Computed values

| Compound | Symmetry | Case | Functional | Remark | Result |
|---|---|---|---|---|---|
| WIr | P4/mmm | (101) surface | r²SCAN | on (101), with the saddle 0.27 eV below the gas | kinetic barrier to dissociative adsorption of H₂O gas with the r2SCAN meta-GGA 0.00 eV |
| La₈PdTa₆MoO₃₂(1 0 0) | P1 | - | r²SCAN | - | surface energy γ 1.1 J/m² |
| Hf₄MoN₅ | I4/m | - | r²SCAN | the magnetic order is undecided | maximum atomic magnetic moment μ_max 0.33 μ_B; net magnetization 0.04 T; unsigned degree of spin polarisation at EF 25 %; energy of the lowest non-ferromagnetic order relative to the ferromagnetic state 0.0 meV per magnetic atom |
| Cu(NO₃)₂(3 0 1) | I4₁/a | - | r2SCAN+U+rVV10 | may be polar | surface energy γ 0.3 J/m² |
| Cu2WTe4 | Pban | - | r2SCAN+rVV10 | - | elastic shear modulus 17 GPa; Young's modulus (Y) 43 GPa |
| Ba₂TaAs₃ | Pnma | temperature: 300, carriers: electrons, doping: 19 | AMSET in r2SCAN with spin-orbit coupling | - | electron mobility at 300 K (AMSET) 36 cm² V⁻¹ s⁻¹; S (AMSET, ne = 10¹⁹ cm⁻³, T = 300 K) -317 μV K⁻¹; peak n-type thermoelectric power factor S²σ at 300 K from AMSET 22.4 μW/(cm K²) |
| AuO2 | Pnma | - | r2SCAN+rVV10 | - | heat of formation 0.1 eV/atom |
| SrLa₈Zr₇N₁₆ | P1̄ | - | r²SCAN | - | volume 15 Å³/atom |